Calculated properties

When Si(Ga) in Y3GaO in Cmcm, #63 (substituted fraction x = 1/6) is calculated with r²SCAN, the a-axis length is 3.689 angstrom, the cell parameter along the b axis is 12.24 angstrom, the cell parameter along the c axis is 9.330 angstrom, the mean dopant-site bond length (CN = 8) is 3.029 angstrom and the change in cell volume per atom is -0.506 %.
When V(Zr) (q = 0) (next to 6 Bi, 1 Hf and 3 Zr) in ordered Hf0.25Zr0.75Bi in Pmmn, #59 (32-atom simulation cell) is calculated with BEEF-vdW, the electronic DOS in a window of about ±0.4 eV centered on the Fermi energy is 0.641 states/eV per atom.